Simulation summary

* CdPbBr<sub>4</sub> [P2<sub>1</sub>2<sub>1</sub>2<sub>1</sub>]: r2SCAN+rVV10 bulk modulus K 23 GPa